Simulation summary

Q: What does r2SCAN meta-GGA give for YbCoH4 [Cmcm]?
A: The formation energy from the elements is -0.49 eV atom⁻¹.

Task: estimate the r2SCAN meta-GGA result for orthorhombic TbCd$_3$ [Cmcm, orthorhombic].
Answer: formation energy from the elements -0.34 eV atom⁻¹

Q: What does r2SCAN+U give for triclinic W$_4$MoO$_{12}$ [P1, triclinic]?
A: The formation energy from the elements is -2.02 eV atom⁻¹.

Q: What does r2SCAN meta-GGA give for trigonal K$_3$Zn$_2$SnF$_9$ [P$\bar{3}$m1, trigonal]?
A: The formation energy from the elements is -2.72 eV atom⁻¹.